[HSE06] tetragonal ZrYGe [P4/nmm], (100) facet, d_slab = 16.5 Å: density of states within about 0.2 eV of the Fermi energy = 0.670 states/eV per atom
[rVV10] ScLa4Mg3, (110) thin film, t ≈ 11 Å, outermost La atoms replaced with Y: density of states within about 0.2 eV of the Fermi energy = 1.457 states/eV per atom
[r²SCAN] CuMg2Ca2, (11-20) thin film, around 8 Å in thickness, indices relative to the ordered structure's axes, outermost Ca exchanged for Li (remark: doubtful): density of states within about 0.2 eV of the Fermi energy = 0.443 states/eV per atom
[HSE06] orthorhombic CuTi5 [Cmmm], (100) facet, d_slab = 6.0 Å: density of states within about 0.2 eV of the Fermi energy = 0.744 states/eV per atom
[LDA] tetragonal MnMgGe [P4/nmm], (100) facet, d_slab = 3.8 Å: density of states within about 0.2 eV of the Fermi energy = 0.708 states/eV per atom, spin polarisation near the Fermi level = -8.56 %, largest local spin magnetic moment μ_spin = 3.370 μB
[LDA] rhombohedral TaSSe [R3m]: density of states within about 0.2 eV of the Fermi energy = 0.784 states/eV per atom, average Fermi velocity = 2.643 10⁵ m/s
[LDA (VWN)] TiDyGe, (001) thin film, t ≈ 8 Å, outermost Dy atoms replaced with Sc: density of states within about 0.2 eV of the Fermi energy = 0.950 states/eV per atom, largest local spin magnetic moment μ_spin = 0.000 μB
[HSE06] tetragonal PdCoCaGe2 [I-4m2], (100) facet, d_slab = 8.1 Å: density of states within about 0.2 eV of the Fermi energy = 0.347 states/eV per atom, spin polarisation near the Fermi level = 30.60 %, largest local spin magnetic moment μ_spin = 1.698 μB
[BEEF-vdW] rhombohedral Au6PdBa2Si [R-3m], (11-20) facet, d_slab = 9.9 Å: density of states within about 0.2 eV of the Fermi energy = 0.270 states/eV per atom
[GGA-PBEsol] Nb2Hf3C3N2, (110) thin film, around 9 Å in thickness, indices relative to the ordered structure's axes, outermost C exchanged for Si: density of states within about 0.2 eV of the Fermi energy = 0.423 states/eV per atom
[HSE06] tetragonal AgSr8 [I4/mmm], (100) facet, d_slab = 6.8 Å: density of states within about 0.2 eV of the Fermi energy = 0.921 states/eV per atom
[LDA] tetragonal PtHf2Si2 [P4/mbm], (100) facet, d_slab = 12.6 Å: density of states within about 0.2 eV of the Fermi energy = 0.457 states/eV per atom
[r²SCAN] tetragonal Zn2NiFe [P4/mmm], (110) facet, d_slab = 3.7 Å: density of states within about 0.2 eV of the Fermi energy = 0.621 states/eV per atom, largest local spin magnetic moment μ_spin = 2.858 μB
[r²SCAN+SOC] ZrTi3Ge2 [I4mm], (100) surface, 7.4 Å film: density of states within about 0.2 eV of the Fermi energy = 1.321 states/eV per atom
[optB88-vdW] cubic InZnAuSc [F-43m], (110) facet, d_slab = 7.0 Å (remark: doubtful): density of states within about 0.2 eV of the Fermi energy = 0.665 states/eV per atom
[mBEEF] tetragonal NiLaAs2 [P4/nmm]: density of states within about 0.2 eV of the Fermi energy = 0.717 states/eV per atom
[r²SCAN] Fe2Co3Ni2 [C2/m], (100) surface, 3.8 Å film: density of states within about 0.2 eV of the Fermi energy = 0.812 states/eV per atom, spin polarisation near the Fermi level = -62.33 %, largest local spin magnetic moment μ_spin = 3.222 μB
[PBEsol+SOC] orthorhombic Co2Fe3Mn [Cmmm]: density of states within about 0.2 eV of the Fermi energy = 0.783 states/eV per atom, largest local spin magnetic moment μ_spin = 2.612 μB, magnitude of the largest atomic orbital magnetic moment = 0.066 μB
[LDA] InAu, (001) thin film, t ≈ 13 Å, outermost In atoms replaced with Sn (remark: doubtful): density of states within about 0.2 eV of the Fermi energy = 0.417 states/eV per atom
[HSE06] trigonal In5AgNi2Pd2 [P3m1], (11-20) facet, d_slab = 4.4 Å: density of states within about 0.2 eV of the Fermi energy = 0.440 states/eV per atom
[GGA-PBEsol] CaScSe2 [P4/nmm], (100) surface, 6.0 Å film: density of states within about 0.2 eV of the Fermi energy = 0.559 states/eV per atom
[HSE06] tetragonal Ni2La3N3P2 [I4/mmm], (100) facet, d_slab = 3.8 Å: density of states within about 0.2 eV of the Fermi energy = 0.324 states/eV per atom
[HSE06] CmAs, (001) thin film, around 12 Å in thickness: density of states within about 0.2 eV of the Fermi energy = 0.065 states/eV per atom, spin polarisation near the Fermi level = 87.26 %, largest local spin magnetic moment μ_spin = 6.813 μB
[BEEF-vdW] tetragonal SnMg7 [I4/mmm], (100) facet, d_slab = 11.2 Å (remark: doubtful): density of states within about 0.2 eV of the Fermi energy = 0.483 states/eV per atom
[r²SCAN] orthorhombic Mo6Ti [Fmmm], (100) facet, d_slab = 4.7 Å: density of states within about 0.2 eV of the Fermi energy = 0.914 states/eV per atom
[r²SCAN+rVV10] rhombohedral V3NbTe8 [R-3m], 2D sheet, thickness 1 layer: density of states within about 0.2 eV of the Fermi energy = 0.600 states/eV per atom, spin polarisation near the Fermi level = 44.18 %, largest local spin magnetic moment μ_spin = 1.685 μB
[GAM] trigonal Ge3Si2C [P3m1], (11-20) facet, d_slab = 7.3 Å: density of states within about 0.2 eV of the Fermi energy = 0.176 states/eV per atom
[HSE06] orthorhombic SnTi3 [Cmcm]: density of states within about 0.2 eV of the Fermi energy = 0.647 states/eV per atom
[HSE06] tetragonal CuPd2Fe [P4/mmm], (110) facet, d_slab = 7.7 Å (remark: doubtful: the cells may be in different spin or electronic states, so their differences needn't come from the stated change): density of states within about 0.2 eV of the Fermi energy = 0.318 states/eV per atom, spin polarisation near the Fermi level = -23.85 %
[r²SCAN+SOC] Sr2MgAu [P4/mmm], (110) surface, 13.4 Å film (remark: doubtful): density of states within about 0.2 eV of the Fermi energy = 0.872 states/eV per atom
[N12] CaMgNi2In4 [Amm2], (010) surface, 6.3 Å film: density of states within about 0.2 eV of the Fermi energy = 0.627 states/eV per atom
[r²SCAN] cubic RhRuHf2 [Fm-3m], (110) facet, d_slab = 4.6 Å (remark: doubtful): density of states within about 0.2 eV of the Fermi energy = 0.611 states/eV per atom